According to rev-vdW-DF2//r2SCAN+rVV10, initially bare cubic TaN(100), after replacing 7.8 N per nm² by 2 O each (0.77 nm² cell) (remark: a rebuilt layer, which a real surface needn't reach; r2SCAN+rVV10's magnetism here may be an artefact; the slab may be too thin; the starting surface has a lower form) has a work function of 5.07 eV and a change in work function from the unmodified surface of 1.56 eV.
According to rev-vdW-DF2, a C6H8 (1,3-cyclohexadiene) adlayer on Ir(100) (1.86 nm² cell, chd: 1,3-cyclohexadiene) has a work function (0.5 per nm²) of 5.22 eV, a mean Bader charge per adsorbate (0.5 per nm²) of -0.11 e, a work function (1.1 per nm²) of 4.79 eV, a mean Bader charge per adsorbate (1.1 per nm²) of -0.17 e, a work function (1.6 per nm²) of 4.48 eV and a mean Bader charge per adsorbate (1.6 per nm²) of -0.22 e.
According to rev-vdW-DF2, an adlayer of NH2 on Al-terminated D023-ZrAl3(110) (1.47 nm² cell) has a work function (6.1 per nm²) of 2.36 eV.
At the r2SCAN+rVV10 level, I-covered Rh(111) at a coverage of 8.0 I atoms/nm², starting from the clean surface (in-plane supercell area: 0.75 nm2) (remark: r2SCAN+rVV10's magnetism here may be an artefact; this method missed its lab check on level shifts) shows a work function of 4.42 eV and a change in work function from the unmodified surface of -0.82 eV.
At the RPBE on rescaled r2SCAN geometries level, a free-standing 1.8 nm thick (100) film of HfN [Fm-3m] (8 atomic layers) (remark: this method missed its lab check on elements' work functions) shows a work function of 2.09 eV.
According to rev-vdW-DF2, an adlayer of CO on the Al-terminated (100) surface of NiAl (periodic surface cell of 1.0 square nanometres) (remark: at best metastable in rev-vdW-DF2; a forced packing, past saturation) has a work function (14.1 per nm²) of 5.84 eV, a mean Bader charge per adsorbate (14.1 per nm²) of -0.70 e, a work function (16.1 per nm²) of 6.40 eV and a mean Bader charge per adsorbate (16.1 per nm²) of -0.56 e.